Calculated properties

Ba<sub>3</sub>FeSbO<sub>7</sub> (space group I4mm)
functional: derived from the filling of voids (a learned potential's choice of filling)
Li insertion capacity: 38 mAh/g

K<sub>3</sub>V<sub>3</sub>O<sub>8</sub> (space group P-3m1)
functional: r2SCAN+U
Li insertion capacity: 66 mAh/g

MnSn<sub>2</sub>O<sub>6</sub> (space group P4<sub>2</sub>/mnm)
functional: r2SCAN+U
Li insertion capacity: 68 mAh/g

KU<sub>2</sub>O<sub>6</sub> (space group Fm-3m)
functional: r²SCAN
Li insertion capacity: 43 mAh/g

V<sub>2</sub>O<sub>3</sub> (vanadium sesquioxide) (space group C2/c)
functional: r2SCAN+U
Li insertion capacity: 171 mAh/g

FeVSbO<sub>6</sub> (space group P4<sub>2</sub>nm)
functional: derived from the filling of voids (a learned potential's choice of filling)
Li insertion capacity: 158 mAh/g

Ni<sub>9</sub>O<sub>10</sub> (space group P-1)
functional: derived from the filling of voids (a learned potential's choice of filling)
Li insertion capacity: 39 mAh/g